Calculated properties

Ba18Y11RhMo6O54 [P-1, triclinic]
functional: hybrid DFT (HSE06)
calculated band gap: 1.8 eV

LiBe2BS4 [Pmn21, orthorhombic]
functional: hybrid DFT (HSE06)
net magnetization: 0.0 μB/atom